We ran MN15-L on GaB3As4 in R3m (at 10 GPa) and found that its calculated E$_{g}$ is 0.00 eV.